Simulation summary

Y5CoHg4 (space group P4/mmm), at 0.5 GPa; DFT (PBEsol); magnetic moment per atom: 0.1 μB/atom
OsBaF6 (space group R-3m, rhombohedral), P = 2.5 GPa; r2SCAN meta-GGA; magnetic moment per atom: 0.2 μB/atom
half-Heusler NiErSb; HSEsol; magnetic moment per atom: 1.0 μB/atom
Ni4PdMn3 (space group I4/mmm, tetragonal); DFT (PBEsol); magnetic moment per atom: 0.7 μB/atom
NiCoCaGe2 (space group I-4m2, tetragonal), -2% equibiaxial strain in (001); HSEsol; magnetic moment per atom: 0.2 μB/atom
Al2CoSO8 (space group Cmmm, orthorhombic), -0.8% equibiaxial strain in (001); DFT (PBEsol); magnetic moment per atom: 0.1 μB/atom
BiTi2ScO6 (space group I4mm, tetragonal); WC; magnetic moment per atom: 0.2 μB/atom
Pb3CoMn2 (space group Cmmm, orthorhombic); DFT (PBEsol) (remark: doubtful); magnetic moment per atom: 1.1 μB/atom
Ti2FeS4 (space group F-43m, cubic); DFT (PBEsol); magnetic moment per atom: 0.0 μB/atom
Ta2MnS2Se4 (space group P3m1); r2SCAN meta-GGA; magnetic moment per atom: 0.5 μB/atom
NiPt2Fe (space group P4/mmm, tetragonal), -0.75% equibiaxial strain in (001); r2SCAN meta-GGA; magnetic moment per atom: 1.3 μB/atom
FeNb2Ga2 (space group P4/mbm); optB88-vdW; magnetic moment per atom: 0.4 μB/atom
CrPt4CoP (space group P4/mmm); r2SCAN+rVV10; magnetic moment per atom: 0.8 μB/atom
Fe4PdAl5 (space group P4/mmm); DFT-LDA; magnetic moment per atom: 0.2 μB/atom
LaNiO2 (space group P4/mmm); r2SCAN+SOC (remark: doubtful); magnetic moment per atom: 0.2 μB/atom
Ni3PdCo (space group Imm2, orthorhombic), +2.4% uniaxial deformation along [001], cell otherwise fixed; r2SCAN meta-GGA; magnetic moment per atom: 0.9 μB/atom
GaCoF6 (space group R-3), at 7.5 GPa; DFT-LDA; magnetic moment per atom: 0.5 μB/atom
VNiO4 (space group C2/m, monoclinic); AM05; magnetic moment per atom: 0.1 μB/atom
FeGa (space group Pm-3m, cubic); GAM (remark: doubtful: it relaxed to a cell whose proportions differ from the given one's by over 8%); magnetic moment per atom: 1.2 μB/atom
CrAu2Ni (space group I-4m2), -3.6% uniaxial strain along [110]; DFT (PBEsol); magnetic moment per atom: 0.0 μB/atom
FeO (space group P6_3/mmc, hexagonal), magnetic ordering: UUD; DFT (PBEsol); magnetic moment per atom: 0.6 μB/atom
TiCo5 (space group F-43m), +1.5% biaxial strain in the (001) plane; DFT-LDA; magnetic moment per atom: 1.0 μB/atom
RuNiSmGe2 (space group I-4m2, tetragonal); DFT (PBEsol); magnetic moment per atom: 1.2 μB/atom
VCsSe2 (space group C2/c, monoclinic), magnetic moments reversed on every other (010) plane; DFT-LDA; magnetic moment per atom: 0.0 μB/atom